DFT results

| crystal | system | theory | remark | result |
|---|---|---|---|---|
| H/Si(001)-(2×1) (fully covered apart from the reacting sites) | band of the wag of BH2 bonded to two Si (one mode per cell) at the reacting site after the step BH3(g) → BH2* + H* (at neighbouring atoms of two dimers in one row (bare Si and bare Si)), in-plane cell area of 2.4 nm² | rev-vdW-DF2 | the product may have lower forms | wave number (harmonic) 796 cm⁻¹ |
| α-cristobalite SiO2(101) with a single-silanol density of 4.9 nm⁻² | band of the O-H stretch of OH bonded to Si (one mode per cell) at the reacting site before the step O-SiMe3* + WF6 → O-WF5* + SiMe3F (earlier: SiMe3(NMe2) binds at O-H and loses NMe2 as HNMe2), in-plane cell area of 1.6 nm² | r²SCAN+rVV10 | such values missed their lab check in r2SCAN+rVV10 | wave number (harmonic) 3783 cm⁻¹; anharmonic vibrational frequency in the Morse approximation 3595 cm⁻¹; ν̃_harm with H replaced by ²H 2755 cm⁻¹ |
| β-phase Si3N4 (0001) surface with areal densities of 6.0 NH2/nm² and 6.0 NH/nm² | band of the rock of SiH3 bonded to N (mixed with the bend of NH bonded to two Si; one mode per cell) at the reacting site after the step N-H* + SiH3(NiPr2) → N-SiH3* + HNiPr2, in-plane cell area of 1.5 nm² | rev-vdW-DF2 | such values missed their lab check in r2SCAN+rVV10; the product may have lower forms | wave number (harmonic) 710 cm⁻¹ |
| ferroelectric orthorhombic hafnium(IV) oxide | Sr_Hf-C_O pair, charge -1, at a 3-fold site of O, C1 symmetry, local vibrational mode: the highest of 2, mainly a stretch of O-C | r2SCAN meta-GGA | its lab check passed, but had no case like this | wave number within the harmonic approximation 892 cm⁻¹; ω_harm (¹²C → ¹³C at the defect's C) 870 cm⁻¹; harmonic wavenumber after ¹⁶O → ¹⁸O isotopic substitution of one oxygen atom 1.47 Å from the defect's carbon 877 cm⁻¹ |
| a-InGaZnO4 (6.9 OH/nm²) | band of the torsion of OH bonded to Si (one mode per cell) at the reacting site after the step O-Si(SiCl3)Cl2* + H2O → O-Si(SiCl3)Cl(OH)* + HCl (earlier: Si2Cl6 binds at O-H and loses Cl as HCl; SiCl3 = trichlorosilyl), in-plane cell area of 1.2 nm² | rev-vdW-DF2 | such values missed their lab check in r2SCAN+rVV10; one small patch, and a learned potential made the glass; the product may have lower forms | wave number (harmonic) 765 cm⁻¹ |